First-principles data

DFT-r2SCAN gives La5DyAl2 (P21/m, #11) a formation energy of -0.25 eV per atom. DFT-r2SCAN gives BaGa2Si2O8 (C2/c) a formation energy of -2.78 eV per atom. r²SCAN+rVV10 gives RbTlSb2Te4 (R-3m, #166) a formation energy of -0.42 eV per atom. r²SCAN+rVV10 gives WPoOCl6 (C2, #5) a formation energy of -1.17 eV per atom. Experiment gives RbH2PO4 (I-42d) a formation enthalpy of -1569.7 kJ/mol (298 K). DFT-HSE06 gives RbH2PO4 (P1, #1) a formation energy of -1.88 eV per atom. r²SCAN+rVV10 predicts that La4CuTe8 (Pm, #6) has a formation energy of -1.48 eV per atom. DFT-PBEsol predicts that PtIrO4 (Fdd2) has a formation energy of -0.71 eV per atom. r²SCAN+rVV10 predicts that K2BeO2 (P21/c, #14) has a formation energy of -2.05 eV per atom.